Formula	Space group	System	Functional	Remark	Result
Mn3Fe3Ni	R3m, no. 160	Cu_Fe (next to 6 Fe, 5 Mn and 3 Ni), on 1 of 12 sublattice sites	DFT (r2SCAN)	doubtful: the cells may be in different spin or electronic states, so their differences needn't come from the stated change	substitution energy 0.1 eV
UPd2S4	C2/c, no. 15	-	DFT (PBEsol)	-	lattice constant a 9.360 Å; lattice constant b 11.74 Å; lattice constant c 6.621 Å
Mg2ZnO3	Cmmm, no. 65	(010) surface, slab thickness = 12.7 Å	hybrid DFT (HSE06)	-	mean distance to the nearest neighbour 2.103 Å; distance between the film's outermost nuclei 10.60 Å; shortest distance between two atoms 2.086 Å
Se2S	P2_1, no. 4	Va_Se^{0} (site 2 of 2), calculated in a cell of 48 atoms	B3PW91	-	computed widest gap near the Fermi level 1.754 eV; computed gap between filled and empty levels 1.754 eV